ωB97M-V//ωB97X-D3(BJ) predicts that gaseous VCl3(NHtBu) (name: (tert-butylamido)trichlorovanadium) (remark: not checked against measurements; the double hybrid and the other functionals disagree; the ion is at best metastable) has an adiabatic ionization potential of 8.59 eV. ωB97M-V//ωB97X-D3(BJ) gives gaseous NbPhF3 (name: trifluoro(phenyl)niobium) (remark: not checked against measurements) an adiabatic ionization potential of 7.16 eV. ωB97M-V//ωB97X-D3(BJ) predicts that gaseous NiMe(tmeda) (name: methyl(tetramethylethylenediamine)nickel) (remark: not checked against measurements) has an adiabatic ionization potential of 5.35 eV. CCSD(T)//ωB97X-D3(BJ) gives gaseous Ni(MeCp)H (name: hydrido(methylcyclopentadienyl)nickel) (remark: not checked against measurements; spin-contaminated) an adiabatic ionization potential of 7.53 eV. B2GP-PLYP-D3(BJ)//ωB97X-D3(BJ) predicts that gaseous SeMe(NEt2) (name: (diethylamido)(methyl)selenium) (remark: not checked against measurements; the ion is at best metastable) has an adiabatic ionization potential of 7.07 eV.